First-principles data

theta-CuAl2, Sn_Cu defect by DFT (PBEsol) (remark: not checked against measurements) -> P_min, lowest principal value of the elastic dipole tensor Pij (P > 0 for expansion) 11.3 eV, median of the three elastic dipole tensor eigenvalues (positive when the crystal tends to expand) 11.3 eV, largest eigenvalue of the defect force-dipole tensor (positive when the defect expands the lattice) 16.6 eV
indium gallium zinc oxide InGaZnO4 (P2/m), Al_Ga–N_O pair, chemically ordered cations, lowest-energy relaxed structure in each charge state by DD-r2SCAN (remark: the supercell may bias an open shell's anisotropy; not checked against measurements) -> P_min (q = +2, EF at VBM), lowest principal value of the elastic dipole tensor Pij (P > 0 for expansion) 0.3 eV, intermediate principal component of the defect elastic dipole in charge state +2, Fermi energy at the valence-band maximum, positive for a defect that expands the host 8.8 eV, highest elastic dipole principal value for the defect with charge +2, Fermi level at the top of the valence band (expansion positive) 18.4 eV
anatase TiO2 (I4_1/amd), Al_Ti–V_O pair, energetically preferred configuration in each charge state by hybrid DFT (HSE06) (remark: the supercell may bias an open shell's anisotropy; not checked against measurements) -> P_min (q = +2, EF at VBM), lowest principal value of the elastic dipole tensor Pij (P > 0 for expansion) 1.9 eV, intermediate principal component of the defect elastic dipole in charge state +2, Fermi energy at the valence-band maximum, positive for a defect that expands the host 9.5 eV, highest elastic dipole principal value for the defect with charge +2, Fermi level at the top of the valence band (expansion positive) 14.5 eV
o-HfO2 (Pca2_1), C_O–V_O pair, energetically preferred configuration in each charge state by DFT (r2SCAN) (remark: not checked against measurements) -> P_min (q = -4, EF at VBM), lowest principal value of the elastic dipole tensor Pij (P > 0 for expansion) -0.1 eV, intermediate principal component of the defect elastic dipole in charge state -4, Fermi energy at the valence-band maximum, positive for a defect that expands the host 23.3 eV, highest elastic dipole principal value for the defect with charge -4, Fermi level at the top of the valence band (expansion positive) 27.3 eV
zinc oxide ZnO, Cu_Zn–V_O pair, energetically preferred configuration in each charge state by DFT (r2SCAN) (remark: not checked against measurements) -> P_min (q = +2, EF at VBM), lowest principal value of the elastic dipole tensor Pij (P > 0 for expansion) 8.6 eV, intermediate principal component of the defect elastic dipole in charge state +2, Fermi energy at the valence-band maximum, positive for a defect that expands the host 13.7 eV, highest elastic dipole principal value for the defect with charge +2, Fermi level at the top of the valence band (expansion positive) 15.3 eV
aluminum nitride AlN, Ge_Al defect, energetically preferred configuration in each charge state by hybrid DFT (HSE06) (remark: not checked against measurements) -> P_min (q = -1, EF at VBM), lowest principal value of the elastic dipole tensor Pij (P > 0 for expansion) 11.6 eV, intermediate principal component of the defect elastic dipole in charge state -1, Fermi energy at the valence-band maximum, positive for a defect that expands the host 11.6 eV, highest elastic dipole principal value for the defect with charge -1, Fermi level at the top of the valence band (expansion positive) 12.9 eV
magnesium oxide MgO, F_O–N_O pair, energetically preferred configuration in each charge state by DFT (r2SCAN) (remark: the pair may not be bound; the supercell may bias an open shell's anisotropy; not checked against measurements) -> P_min (q = +2, EF at VBM), lowest principal value of the elastic dipole tensor Pij (P > 0 for expansion) 4.9 eV, intermediate principal component of the defect elastic dipole in charge state +2, Fermi energy at the valence-band maximum, positive for a defect that expands the host 8.6 eV, highest elastic dipole principal value for the defect with charge +2, Fermi level at the top of the valence band (expansion positive) 10.1 eV
alpha-quartz SiO2 (P3_221), Au_i defect, energetically preferred configuration in each charge state by hybrid DFT (HSE06) (remark: not checked against measurements) -> P_min (q = +1, EF at VBM), lowest principal value of the elastic dipole tensor Pij (P > 0 for expansion) 3.2 eV, intermediate principal component of the defect elastic dipole in charge state +1, Fermi energy at the valence-band maximum, positive for a defect that expands the host 3.8 eV, highest elastic dipole principal value for the defect with charge +1, Fermi level at the top of the valence band (expansion positive) 6.9 eV
wurtzite GaN (P63mc), Mg on Ga's site, in its lowest form at each charge by DFT (r2SCAN) (remark: not checked against measurements) -> P_min (q = -1, EF at VBM), lowest principal value of the elastic dipole tensor Pij (P > 0 for expansion) 2.9 eV, intermediate principal component of the defect elastic dipole in charge state -1, Fermi energy at the valence-band maximum, positive for a defect that expands the host 2.9 eV, highest elastic dipole principal value for the defect with charge -1, Fermi level at the top of the valence band (expansion positive) 4.7 eV
Si, B_Si–Cu_i pair, energetically preferred configuration in each charge state by hybrid DFT (HSE06) -> lowest principal value of the force dipole tensor at defect charge q = 0 (positive when it dilates the crystal) -7.4 eV, middle principal value of the elastic dipole tensor Pij at q = 0 (positive = expands the crystal) -5.9 eV, largest eigenvalue of the defect force-dipole tensor at charge 0 (positive when the defect expands the lattice) -5.9 eV
4H-SiC (P6_3mc), P_Si–F_i pair, energetically preferred configuration in each charge state by DFT (r2SCAN) (remark: not checked against measurements) -> lowest principal value of the force dipole tensor at defect charge q = 0 (positive when it dilates the crystal) 7.6 eV, middle principal value of the elastic dipole tensor Pij at q = 0 (positive = expands the crystal) 9.3 eV, largest eigenvalue of the defect force-dipole tensor at charge 0 (positive when the defect expands the lattice) 10.2 eV
monoclinic ZrO2 (P21/c), Al on Zr's site next to F on O's site, in its lowest form at each charge by DD-r2SCAN (remark: not checked against measurements) -> lowest principal value of the force dipole tensor at defect charge q = 0 (positive when it dilates the crystal) -11.8 eV, middle principal value of the elastic dipole tensor Pij at q = 0 (positive = expands the crystal) -5.6 eV, largest eigenvalue of the defect force-dipole tensor at charge 0 (positive when the defect expands the lattice) 0.8 eV
β-Si3N4 (P6_3/m), P_Si–V_N pair, energetically preferred configuration in each charge state by DD-r2SCAN (remark: the supercell may bias an open shell's anisotropy; not checked against measurements) -> P_min (q = -3, EF at VBM), lowest principal value of the elastic dipole tensor Pij (P > 0 for expansion) 7.5 eV, intermediate principal component of the defect elastic dipole in charge state -3, Fermi energy at the valence-band maximum, positive for a defect that expands the host 11.3 eV, highest elastic dipole principal value for the defect with charge -3, Fermi level at the top of the valence band (expansion positive) 27.8 eV
A-type La2O3, V_O–H_i pair, energetically preferred configuration in each charge state by hybrid DFT (HSE06) (remark: the spin is unsure; the supercell may bias an open shell's anisotropy; not checked against measurements) -> P_min (q = -2, EF at VBM), lowest principal value of the elastic dipole tensor Pij (P > 0 for expansion) 2.8 eV, intermediate principal component of the defect elastic dipole in charge state -2, Fermi energy at the valence-band maximum, positive for a defect that expands the host 7.6 eV, highest elastic dipole principal value for the defect with charge -2, Fermi level at the top of the valence band (expansion positive) 7.6 eV
monoclinic Ga2O3, Ge_Ga–V_Ga pair, energetically preferred configuration in each charge state by hybrid DFT (HSE06) (remark: not checked against measurements) -> P_min (q = -2, EF at VBM), lowest principal value of the elastic dipole tensor Pij (P > 0 for expansion) -13.5 eV, intermediate principal component of the defect elastic dipole in charge state -2, Fermi energy at the valence-band maximum, positive for a defect that expands the host 4.8 eV, highest elastic dipole principal value for the defect with charge -2, Fermi level at the top of the valence band (expansion positive) 6.8 eV
CuAu-I ordered InGaAs2, C_i defect, alloy with ordered site occupancies, in the most stable geometry found along its diffusion pathway by hybrid DFT (HSE06) (remark: a rival form or path lies close; not checked against measurements) -> P_min (q = +2, EF at VBM), lowest principal value of the elastic dipole tensor Pij (P > 0 for expansion) -1.9 eV, intermediate principal component of the defect elastic dipole in charge state +2, Fermi energy at the valence-band maximum, positive for a defect that expands the host 7.1 eV, highest elastic dipole principal value for the defect with charge +2, Fermi level at the top of the valence band (expansion positive) 17.5 eV
gallium arsenide GaAs, B_Ga–H_i pair, energetically preferred configuration in each charge state by DD-r2SCAN -> lowest principal value of the force dipole tensor at defect charge q = 0 (positive when it dilates the crystal) -7.0 eV, middle principal value of the elastic dipole tensor Pij at q = 0 (positive = expands the crystal) -7.0 eV, largest eigenvalue of the defect force-dipole tensor at charge 0 (positive when the defect expands the lattice) 5.0 eV
rutile GeO2 (P4_2/mnm), F_O–V_Ge pair, energetically preferred configuration in each charge state by HSEsol (remark: not checked against measurements) -> P_min (q = -3, EF at VBM), lowest principal value of the elastic dipole tensor Pij (P > 0 for expansion) 4.5 eV, intermediate principal component of the defect elastic dipole in charge state -3, Fermi energy at the valence-band maximum, positive for a defect that expands the host 13.4 eV, highest elastic dipole principal value for the defect with charge -3, Fermi level at the top of the valence band (expansion positive) 13.9 eV
α-Al2O3 (R-3c), Nb_Al defect, energetically preferred configuration in each charge state by DD-r2SCAN (remark: not checked against measurements) -> P_min (q = +2, EF at VBM), lowest principal value of the elastic dipole tensor Pij (P > 0 for expansion) 10.8 eV, intermediate principal component of the defect elastic dipole in charge state +2, Fermi energy at the valence-band maximum, positive for a defect that expands the host 10.8 eV, highest elastic dipole principal value for the defect with charge +2, Fermi level at the top of the valence band (expansion positive) 25.7 eV
Ir, Nb_Ir–V_Ir pair, at the global minimum of its migration energy profile by DFT (r2SCAN) (remark: a rival form or path lies close; the same calculation in PBEsol missed its lab check) -> P_min, lowest principal value of the elastic dipole tensor Pij (P > 0 for expansion) -8.8 eV, median of the three elastic dipole tensor eigenvalues (positive when the crystal tends to expand) -4.8 eV, largest eigenvalue of the defect force-dipole tensor (positive when the defect expands the lattice) -4.2 eV
HfZrO4 (Pc), N on O's site next to a vacancy of O, an ordered alloy, in its lowest form at each charge by DFT (r2SCAN) (remark: not checked against measurements) -> P_min (q = +1, EF at VBM), lowest principal value of the elastic dipole tensor Pij (P > 0 for expansion) -4.4 eV, intermediate principal component of the defect elastic dipole in charge state +1, Fermi energy at the valence-band maximum, positive for a defect that expands the host 3.7 eV, highest elastic dipole principal value for the defect with charge +1, Fermi level at the top of the valence band (expansion positive) 7.3 eV
rhombohedral perovskite LaAlO3, Cu_Al defect, energetically preferred configuration in each charge state by DD-r2SCAN (remark: rough, as the host's stress is far from linear; the supercell may bias an open shell's anisotropy; not checked against measurements) -> lowest principal value of the force dipole tensor at defect charge q = 0 (positive when it dilates the crystal) 3.3 eV, middle principal value of the elastic dipole tensor Pij at q = 0 (positive = expands the crystal) 4.5 eV, largest eigenvalue of the defect force-dipole tensor at charge 0 (positive when the defect expands the lattice) 4.5 eV
tetragonal rutile SnO2, F_O–N_O pair, energetically preferred configuration in each charge state by DFT (r2SCAN) (remark: the supercell may bias an open shell's anisotropy; not checked against measurements) -> P_min (q = +1, EF at VBM), lowest principal value of the elastic dipole tensor Pij (P > 0 for expansion) -2.3 eV, intermediate principal component of the defect elastic dipole in charge state +1, Fermi energy at the valence-band maximum, positive for a defect that expands the host 6.5 eV, highest elastic dipole principal value for the defect with charge +1, Fermi level at the top of the valence band (expansion positive) 10.3 eV
bixbyite In2O3 (Ia-3), N on O's site next to N on O's site, in its lowest form at each charge by DFT (r2SCAN) (remark: the supercell may bias an open shell's anisotropy; not checked against measurements) -> P_min (q = +3, EF at VBM), lowest principal value of the elastic dipole tensor Pij (P > 0 for expansion) 11.2 eV, intermediate principal component of the defect elastic dipole in charge state +3, Fermi energy at the valence-band maximum, positive for a defect that expands the host 16.2 eV, highest elastic dipole principal value for the defect with charge +3, Fermi level at the top of the valence band (expansion positive) 17.9 eV
Ru, Pt_Ru–V_Ru pair, at the global minimum of its migration energy profile by DFT (PBEsol) (remark: a rival form or path lies close; this method missed its lab check) -> P_min, lowest principal value of the elastic dipole tensor Pij (P > 0 for expansion) -6.2 eV, median of the three elastic dipole tensor eigenvalues (positive when the crystal tends to expand) -5.8 eV, largest eigenvalue of the defect force-dipole tensor (positive when the defect expands the lattice) -4.9 eV
Si2N2O (Cmc21), Ni on Si's site, in its lowest form at each charge by hybrid DFT (HSE06) (remark: the spin is unsure; the supercell may bias an open shell's anisotropy; not checked against measurements) -> lowest principal value of the force dipole tensor at defect charge q = 0 (positive when it dilates the crystal) 4.1 eV, middle principal value of the elastic dipole tensor Pij at q = 0 (positive = expands the crystal) 6.5 eV, largest eigenvalue of the defect force-dipole tensor at charge 0 (positive when the defect expands the lattice) 9.1 eV
Au, substitutional vanadium neighboring a vacancy, at the global minimum of its migration energy profile by DFT (PBEsol) (remark: this method missed its lab check) -> P_min, lowest principal value of the elastic dipole tensor Pij (P > 0 for expansion) -10.2 eV, median of the three elastic dipole tensor eigenvalues (positive when the crystal tends to expand) -10.0 eV, largest eigenvalue of the defect force-dipole tensor (positive when the defect expands the lattice) -10.0 eV
cubic Y2O3, Ge_Y defect, energetically preferred configuration in each charge state by hybrid DFT (HSE06) (remark: not checked against measurements) -> P_min (q = +1, EF at VBM), lowest principal value of the elastic dipole tensor Pij (P > 0 for expansion) -10.9 eV, intermediate principal component of the defect elastic dipole in charge state +1, Fermi energy at the valence-band maximum, positive for a defect that expands the host -10.8 eV, highest elastic dipole principal value for the defect with charge +1, Fermi level at the top of the valence band (expansion positive) -5.7 eV
C (Fd-3m), Ge on C's site next to a vacancy of C, in its lowest form at each charge by DFT (r2SCAN) -> P_min (q = -1, EF at VBM), lowest principal value of the elastic dipole tensor Pij (P > 0 for expansion) -15.4 eV, intermediate principal component of the defect elastic dipole in charge state -1, Fermi energy at the valence-band maximum, positive for a defect that expands the host 27.5 eV, highest elastic dipole principal value for the defect with charge -1, Fermi level at the top of the valence band (expansion positive) 33.7 eV